Simulation summary

Task: estimate the r2SCAN result for Ag4CuLi in Amm2.
Answer: mean separation ⟨d⟩ between lithium and its 12 closest neighbors 2.838 angstrom